* ScBr2I [C2/m]: HSE06+D3 minimum distance from I to its nearest neighbors 2.878 Å, longest I–neighbour distance in the first coordination sphere 2.878 Å
* SnSSe [R3m]: optB86b-vdW electronic density of states near the Fermi level (within about 0.2 eV) 0.394 states/eV per atom
* Ru4NiCu5 [P3m1]: DFT-HSE06 electronic density of states near the Fermi level (within about 0.2 eV) 0.625 states/eV per atom
* Cu6PNbS8 [P-4m2]: DFT-PBEsol m_h* (harmonic average over directions) 0.882 m_e